Simulation summary

Calculations on Ag_Ti in tetragonal strontium titanium trioxide (I4/mcm, No. 140) (N↑ − N↓ equivalent to 1 μB at q = -2 and 0 μB at q = -3) with HSE06 + one-dimensional multiphonon theory (remark: depends on the cell's size; may include a distortion of the host itself; such values missed their lab check badly, and real capture can be far faster) yield an electron-capture cross section of the -2 charge state at room temperature, direct multiphonon process of 7.4e-16 cm², an electron-capture cross section of the -2 charge state at 150 K, direct multiphonon process of 9.1e-16 cm², an electron-capture cross section of the -2 charge state at 450 K, direct multiphonon process of 6.2e-16 cm², a nonradiative electron capture coefficient at room temperature, direct multiphonon emission, for a center initially in charge state -2 of 8.5e-09 cm³/s and an activation energy of the electron capture cross-section near 300 K, charge state -2 of -0.01 eV.
Calculations on the substitutional-interstitial Ti-N pair (Ti on the Rh site) in elemental rhodium (Rh) (Fm-3m, No. 225) (supercell size: 108 sites) with RPBE on rescaled r²SCAN geometries (remark: not checked against measurements; the interaction reaches far, so further shells and periodic images may matter) yield an Eb of the most stable configuration found (Eb > 0 for attraction) of 0.355 eV.
Calculations on the reaction SnCl2(g) + H* → SnHCl2* (insertion in a surface bond) at a surface Ge atom on hydrogen-passivated germanium (001) surface with 2×1 periodicity (surface supercell of 2.56 nm²) with transition-state theory on HSE06-D3(BJ)//r²SCAN+rVV10 with a ωB97M-V cluster correction (remark: not checked against measurements; a lower path may exist) yield a log₁₀ of the rate of crossing the barrier from the gas, per free site, in s⁻¹, at p = 1 Torr and T = 300 °C of -5.9, a log₁₀ of the rate of crossing the barrier from the gas, per free site, in s⁻¹, at p = 1 Torr and T = 400 °C of -4.8, a log₁₀ of the rate of crossing the barrier from the gas, per free site, in s⁻¹, at p = 1 Torr and T = 500 °C of -3.9, a log10 of the rate coefficient in s⁻¹ for crossing the barrier out of the adsorbed state at 300 °C of -0.9, a log10 of the rate coefficient in s⁻¹ for crossing the barrier out of the adsorbed state at 400 °C of 1.2 and a log10 of the rate coefficient in s⁻¹ for crossing the barrier out of the adsorbed state at 500 °C of 2.7.
Calculations on layered hexagonal AlN doped with 4.17 cat% Nd, held flat (zero stress, one Al46Nd2N48 special quasirandom structure (SQS)) with LDA (remark: not checked against measurements) yield a unit-cell edge length a of 3.310 Å and a cell length c of 4.187 Å.
Calculations on an ordered monolayer of the phosphonic acid C6H7O3P (R-PO(OH)2 → RPO3H* + ½ H2, R = phenyl) on bare NiAl(110) (4.33 molecules per nm², 2 per cell) with rev-vdW-DF2 yield an average number of bonds formed with the substrate of 2 per molecule and a mean bond length between adsorbate O and surface Al of 1.90 Å.
Calculations on lithium metatantalate (LiTaO3) (R3c, No. 161) (LiNbO3-type phase, biaxial tension in (0001), εxx = εyy, σzz = 0, z normal to the plane) with r²SCAN (remark: past the first instability in r2SCAN) yield an effective elastic constant of the slowest sound wave at a biaxial strain of 8% of -151.3 GPa.
Calculations on silicon on the aluminum site near the interface of a-Al2O3 on a-SiO2 (0.1 Å into the amorphous Al2O3 from interface 2, at a site bonded to 4 O, Fermi level at the VBM of amorphous Al2O3, against Si and fcc Al) with r²SCAN (remark: one site in one model; not checked against measurements) yield a defect formation energy in charge state +1 of -1.45 eV and a defect formation energy in charge state 0 of 3.22 eV.
With DD-PBE0 on HSE06 geometries, we obtain for Nb_Hf–Sc_Hf in monoclinic hafnium(IV) oxide (P2_1/c, No. 14) (charge -1, spin 1/2, about C1 symmetry, nucleus: Hf with 7 O at 2.02 to 2.26 Å, 3.39 Å from the atom with the most spin) (remark: hardly checked against measurements for such a metal; the isotropic part lacks core polarization) an isotropic hyperfine coupling constant of ¹⁷⁷Hf of 25.4 MHz and a dipolar ¹⁷⁷Hf hyperfine coupling constant T (A∥ = a_iso + 2T) of 0.55 MHz.
With r²SCAN, we obtain for one additional He atom incorporated in an amorphous Ru50Ta50 matrix (ensemble average over cells, no zero-point contribution) (remark: not checked against measurements; a site's energy may be too low, if the glass itself settled; a learned potential made the glass) a lowest solution energy per atom vs. He gas of 2.69 eV.
With r²SCAN-D4//ωB97X-D3(BJ), we obtain for the gas-phase abstraction Ti(CH3)Cl3 + Cl → Ti(CH2)Cl3 + HCl (remark: the same calculation in ωB97M-V missed its lab check on transition metals' reaction enthalpies) a heat of reaction ΔH at 298 K of -30.1 kJ mol⁻¹.
With ωB97M-V/SMD//B3LYP-D4, we obtain for the second transition state for cleavage of the Si–O bond in the SiO2 cluster model Si(OH)F2-OSi(OH)3 by H2F3⁻ in water (3 further explicit waters, etchant at 1 mol/L, associative path; at this point: H transfer) a Wiberg bond index of the Si–O bond to the leaving group of 0.68, an IAO charge on the central Si atom of 2.03 e and an IAO charge on the leaving O of -1.03 e.
With r²SCAN, we obtain for titanium monoaluminide (TiAl) (P4/mmm, No. 123) (L1_0, uniaxial tensile stress along [101] with the remaining stress components relaxed to zero) (remark: this method missed its lab check; run without spin, though a magnetic state lies lower at the highest stress) an ideal tensile strength σ_ideal at the first Cauchy stress maximum of 14.3 GPa and a σ_ideal/E of 0.066.
With ωB97M-V/C-PCM//B3LYP-D4, we obtain for HF attack on a GaCl2(H2O)-SbH2 cluster representing GaSb with Ga–Sb bond rupture in aqueous medium (3 additional explicit waters, etchant concentration 1 mol/L, via initial coordination of the entering group to the metal) (remark: this method missed its lab check; includes the metal's uptake of water; the metal may hold too few waters) a Gibbs free energy change at 25 °C from the separated reactants to the second intermediate, with the bond intact and a new non-water ligand on the metal center of 20.4 kJ mol⁻¹.
With r²SCAN, we obtain for Au diffusion via vacancies in molybdenum mononitride (MoN) (Pnma, No. 62) (replacing molybdenum, paired with a molybdenum vacancy, with b < c < a) (remark: this method missed its lab check; the perfect host can distort, which makes this less sure; a structure wasn't relaxed in its final electronic state) a Q at fixed vacancy concentration of 2.07 eV.
With LAK ΔSCF on r²SCAN geometries, we obtain for an N atom (bonded to 6 Ti at 2.05 to 2.20 Å; bonded to the added Ti; in the electrode's outer plane) at Ti on Si's site (2.1 Å into the amorphous SiO2 from the electrode's outer plane) in a stack of amorphous SiO2 layer between (001)-oriented TiN electrodes with an additional 1.7 oxygen atoms per square nanometre (remark: atoms' shifts narrowly missed their lab check; one small model of the interface) a N 1s BE (vs. EF, calibrated to one measured line) of 397.32 eV and a N 1s core-level shift relative to the mean binding energy inside the defect-free electrode of 0.15 eV.
Calculations on Y on Zr's site next to a vacancy of O in HfZrO4 (Pc) (on the O site with 1 Hf + 2 Zr neighbours at a mean 2.11 Å, net spin 1 μB at charge -2 and 0 μB at charge -3) with HSE06 (remark: one charge is never the lowest (negative U); the pair isn't bound at some charges; the host also self-traps holes; such values missed their lab check) yield a PL band width W(0 K) for hole capture by the -3 state of 0.44 eV.
With LAK on r²SCAN geometries, we obtain for an O atom (bonded to 3 In at 2.04 to 2.11 Å) in amorphous In-Zn oxide (In:Zn = 2:1) (defect-free, quenched sample 8) (remark: such values missed their lab check; a learned potential made the glass) an oxygen-17 quadrupolar coupling C_Q of 4.05 MHz.
With BEEF-vdW on rescaled rev-vdW-DF2 geometries, we obtain for a single N_Sc defect 2.6 Å beneath the Sc-terminated ScSi(010) surface (unit-cell axes c < a < b, N not retained on the lattice site) (remark: the same calculation in rev-vdW-DF2 missed its lab check on pure metals) a formation energy of substitutional N at the Sc site relative to NH3(g) − 3/2 H2(g) and Sc(s) of 3.47 eV.
With r²SCAN, we obtain for an additional vanadium atom in the amorphous Hf41Si11N48 matrix (atom relaxed after insertion at the largest voids, unweighted mean over sites) (remark: a learned potential made the glass) an electrons lost by V at its resting site (Bader analysis) of 1.06 e, a volume of the Bader basin of V at its resting site of 11.6 Å³, a local magnetic moment of V in the relaxed position of 1.40 μB and a nearest-neighbour distance from V at its equilibrium position of 1.98 Å.
With HSE06-D3(BJ)//r²SCAN+rVV10, we obtain for the reaction InCl(g) → InCl* (adsorption of a growth species) on InAs(001)-β2(2×4), clean (surface supercell of 2.96 nm²) (remark: not checked against measurements) an energy of adsorption (negative when energetically favourable) of -1.73 eV.
With r²SCAN on r²SCAN+rVV10 geometries, we obtain for a substrate-free film of 6 cation layers cut parallel to (10-10) from a wurtzite-type AlN crystal (P63mc) (bare 3×2 supercell of 92 Å² with 1 Ga substituting for Al, dopants in the surface cation layer) (remark: the same calculation in r2SCAN+rVV10 missed its lab check) an energy change on moving Ga from the film's middle to the site, negative if favorable of -0.361 eV per Ga.
With harmonic transition-state theory on optB88-vdW//rev-vdW-DF2, we obtain for the reaction Al(CH3)(Cp)* → Al(CH3)* + (Cp)* on Al/Cu-terminated θ-CuAl2(101) (remark: the same calculation in rev-vdW-DF2 missed its lab check on barriers) a log₁₀ of the forward rate constant kf (s⁻¹) at 200 °C of 10.1, a log₁₀ of the forward rate constant kf (s⁻¹) at 300 °C of 10.5, a log₁₀ of the forward rate constant kf (s⁻¹) at 400 °C of 10.8 and a log10 of the reverse rate coefficient in s⁻¹ per surface site at 300 °C, for unit coverages of the reacting species of 10.5.
Calculations on a single Zr adatom on Mo(211) with transition-state theory on r²SCAN+rVV10 (remark: this method missed its lab check on barriers; the slab's magnetism may be an artefact) yield a hop frequency per pathway in the second easiest direction at 25 °C of 6.2e-30 s⁻¹, a hop frequency per pathway in the second easiest direction at 100 °C of 1.6e-21 s⁻¹, a hop frequency per pathway in the second easiest direction at 250 °C of 6.6e-12 s⁻¹ and a hop frequency per pathway in the second easiest direction at 400 °C of 1.4e-06 s⁻¹.
Calculations on beryllium selenide (BeSe) (F-43m, No. 216) with r²SCAN yield a Be Bader charge in its BeSe_4 coordination unit of 1.61 e and a Se Bader charge in its SeBe_4 coordination unit of -1.61 e.